Computed values

- La2AgAuIn2Ga4 (space group C2): PET-OMat-S (machine-learned potential) (remark: without LO-TO splitting) highest phonon wavenumber at q = 0 (without LO–TO splitting) 219 cm-1
- CaCdSn (space group P63mc), on the lattice of SrCdSn: MACE-MPA-0 (machine-learned potential) frequency of the lowest Γ-point optical mode (negative values denote imaginary frequencies) 57.11 cm-1
- intermetallic TiRu2NiAl2 (space group Cmmm), constrained to the TiRu2RhAl2 lattice: DFT-HSE06 calculated band gap 0.00 eV
- Sr2Sn4Te5S (space group C2/m): DFT-HSE06 lattice parameter a 7.799 Å, b-axis lattice constant 13.63 Å, lattice parameter c 7.804 Å, crystal density 5.593 g/cm^3, mean nearest-neighbor separation 3.098 Å, β (conventional cell) 109.1 deg
- Zn3SSeTe (space group Imm2): DFT-r2SCAN average electron effective mass 0.14 m₀
- Al3Ga5C2O8 (space group P1): DFT-HSE06 calculated band gap 4.58 eV
- Hf3Al2B4 (hafnium aluminum boride) (space group R32), -1.6% [1-100] uniaxial strain: DFT-r2SCAN electronic density of states near the Fermi level (within about 0.2 eV) 0.123 states/eV per atom, ΔE vs. the undeformed cell 2.942 meV per atom, tension-positive uniaxial stress -4.833 GPa
- β-CoAl, under biaxial strain of +3% in the (111) plane, other dimensions fixed: MS-PBEl electronic density of states near the Fermi level (within about 0.2 eV) 0.472 states/eV per atom, mean carrier speed at the Fermi energy 2.628 10⁵ m/s, ΔE vs. the undeformed cell 28.76 meV per atom, half-trace of the in-plane stress tensor (compression negative) 12.72 GPa
- CaIrSi3 (calcium iridium silicide) (space group I4mm): HSE12s electronic density of states near the Fermi level (within about 0.2 eV) 0.318 states/eV per atom
- CuPb2As3 (copper lead arsenide) (space group Cc), -1.5% biaxial strain parallel to (010): DFT-PBEsol (remark: without LO-TO splitting) highest phonon wavenumber at q = 0 (without LO–TO splitting) 254 cm-1
- Na2Li2Cd2Se3S (space group C2): DFT-r2SCAN mean atomic volume 23.6 Å^3/atom
- SrTiSb (space group I4/mmm), +0.5% biaxial strain in the (110) plane: DFT-PBEsol mean atomic volume 27.0 Å^3/atom
- In3N2 (indium nitride) (space group C2/m): SCAN+rVV10 electronic density of states near the Fermi level (within about 0.4 eV) 0.118 states/eV per atom
- Mg3BN3 (space group P4/mmm): r2SCAN+rVV10 (remark: doubtful) hole effective mass mh* harmonically averaged over directions 0.968 m₀
- CsScTe2 (cesium scandium telluride) (space group P63/mmc): DFT-r2SCAN (remark: without LO-TO splitting) highest phonon wavenumber at q = 0 (without LO–TO splitting) 242 cm-1
- intermetallic Hf2ZnGa3 (space group R-3m): DFT (LDA) calculated band gap 0.00 eV